Simulation summary

Within a mean-field microkinetic model on r2SCAN+rVV10//rev-vdW-DF2 (worse than guessing on published processes), thermal ALD of Ru on Ru(101̄1) cycling Ru(dmpd)2 (step 1), O₃ (step 2) and H₂ (step 3) (doses: 10 Pa for 2 s then 100 Pa for 10 s then 100 Pa for 10 s, with 5 s purges, dmpd: 2,4-dimethylpentadienyl) (remark: this model missed its lab check; the model has no sink for the precursor's carbon, so any that stays limits growth; saturation is unsure, as dense layers rebuild the surface; self-limited growth) is found to have a net Ru growth per cycle (200 °C) of 1.5 atoms/nm², a net Ru growth per cycle (300 °C) of 1.1 atoms/nm² and a net Ru growth per cycle (400 °C) of 1.0 atoms/nm².